DFT results

| Formula | Symmetry | Theory | Result |
|---|---|---|---|
| PuCeBa₂O₆ | P2₁/c, monoclinic | r2SCAN+U | magnitude of the spin contribution to the plutonium magnetic moment in the presence of SOC 3.37 Bohr magnetons; net spin moment μ_S from a spin-orbit calculation 3.83 μB per formula unit |
| OsPaBa₂O₈ | P-1, triclinic | r²SCAN | magnitude of the spin contribution to the osmium magnetic moment in the presence of SOC 0.32 Bohr magnetons |
| PuRbBr₅ | C2/c, monoclinic | r2SCAN+rVV10 | magnitude of the spin contribution to the plutonium magnetic moment in the presence of SOC 3.82 Bohr magnetons |
| UCu₂NaI₈ | P-1, triclinic | r2SCAN+U | magnitude of the spin contribution to the copper magnetic moment in the presence of SOC 0.21 Bohr magnetons; magnitude of the spin contribution to the uranium magnetic moment in the presence of SOC 1.96 Bohr magnetons |
| PuLiCl₆ | P-31m, trigonal | r2SCAN+rVV10 | magnitude of the spin contribution to the plutonium magnetic moment in the presence of SOC 2.95 Bohr magnetons |
| BiGdLi₄O₆ | C2, monoclinic | r²SCAN | magnitude of the spin contribution to the gadolinium magnetic moment in the presence of SOC 6.82 Bohr magnetons; net spin moment μ_S from a spin-orbit calculation 6.97 μB per formula unit |
| UPb₂Na₃S₆ | C2/m, monoclinic | r²SCAN | magnitude of the spin contribution to the uranium magnetic moment in the presence of SOC 1.10 Bohr magnetons |
| AcCu₃Tl₂F₁₂ | R-3m, rhombohedral | r²SCAN | magnitude of the spin contribution to the copper magnetic moment in the presence of SOC 0.94 Bohr magnetons; net spin moment μ_S from a spin-orbit calculation 3.99 μB per formula unit |
| PuAgKTeSe₂ | P2₁/m, monoclinic | r2SCAN+rVV10 | magnitude of the spin contribution to the plutonium magnetic moment in the presence of SOC 4.18 Bohr magnetons; net spin moment μ_S from a spin-orbit calculation 4.05 μB per formula unit |
| PuCoNiO₆ | P-31c, trigonal | r2SCAN+U | magnitude of the spin contribution to the nickel magnetic moment in the presence of SOC 1.68 Bohr magnetons; magnitude of the spin contribution to the plutonium magnetic moment in the presence of SOC 1.24 Bohr magnetons; net spin moment μ_S from a spin-orbit calculation 2.94 μB per formula unit |
| USbN | P4/nmm, tetragonal | r²SCAN | magnitude of the spin contribution to the uranium magnetic moment in the presence of SOC 1.22 Bohr magnetons |
| AmCs₄F₁₀ | C2/m, monoclinic | r²SCAN | magnitude of the spin contribution to the americium magnetic moment in the presence of SOC 3.59 Bohr magnetons; net spin moment μ_S from a spin-orbit calculation 2.83 μB per formula unit |
| Ga₂Th₃ | P4/mbm, tetragonal | r²SCAN | magnitude of the spin contribution to the thorium magnetic moment in the presence of SOC 0.15 Bohr magnetons; net spin moment μ_S from a spin-orbit calculation 1.11 μB per formula unit |
| Tl₂AuMg₃Gd₃ | P-62m, hexagonal | r²SCAN | magnitude of the spin contribution to the gadolinium magnetic moment in the presence of SOC 7.15 Bohr magnetons |
| PtRhCo₆ | P4/mmm, tetragonal | r²SCAN | magnitude of the spin contribution to the cobalt magnetic moment in the presence of SOC 2.11 Bohr magnetons; magnitude of the spin contribution to the rhodium magnetic moment in the presence of SOC 0.82 Bohr magnetons; magnitude of the spin contribution to the platinum magnetic moment in the presence of SOC 0.37 Bohr magnetons; net spin moment μ_S from a spin-orbit calculation 13.18 μB per formula unit |
| UHO | F-43m | r²SCAN | magnitude of the spin contribution to the uranium magnetic moment in the presence of SOC 2.04 Bohr magnetons; net spin moment μ_S from a spin-orbit calculation 2.85 μB per formula unit |
| PaHgRb₂Cl₆ | R3, rhombohedral | r2SCAN+rVV10 | magnitude of the spin contribution to the protactinium magnetic moment in the presence of SOC 0.86 Bohr magnetons; net spin moment μ_S from a spin-orbit calculation 0.93 μB per formula unit |
| GdLiCs₂I₆ | Fm-3m, cubic | r2SCAN+rVV10 | magnitude of the spin contribution to the gadolinium magnetic moment in the presence of SOC 6.97 Bohr magnetons; net spin moment μ_S from a spin-orbit calculation 6.98 μB per formula unit |
| HgCuNa₂F₆ | P2₁/c, monoclinic | r²SCAN | magnitude of the spin contribution to the copper magnetic moment in the presence of SOC 0.76 Bohr magnetons; net spin moment μ_S from a spin-orbit calculation 1.00 μB per formula unit |
| Hf₈MnTe₆ | Pmmn, orthorhombic | r2SCAN+rVV10 | magnitude of the spin contribution to the manganese magnetic moment in the presence of SOC 2.81 Bohr magnetons |
| GaFeTa₆ | Pm-3, cubic | r²SCAN | magnitude of the spin contribution to the iron magnetic moment in the presence of SOC 2.27 Bohr magnetons |
| FeCoPt | Imm2 | r²SCAN | magnitude of the spin contribution to the iron magnetic moment in the presence of SOC 3.17 Bohr magnetons; magnitude of the spin contribution to the cobalt magnetic moment in the presence of SOC 2.03 Bohr magnetons; magnitude of the spin contribution to the platinum magnetic moment in the presence of SOC 0.39 Bohr magnetons; net spin moment μ_S from a spin-orbit calculation 5.40 μB per formula unit |
| PtMn₃S₈ | R-3m, rhombohedral | r2SCAN+rVV10 | magnitude of the spin contribution to the manganese magnetic moment in the presence of SOC 2.97 Bohr magnetons |
| Bi₂InPa | P4/mmm, tetragonal | r2SCAN+rVV10 | magnitude of the spin contribution to the protactinium magnetic moment in the presence of SOC 0.77 Bohr magnetons |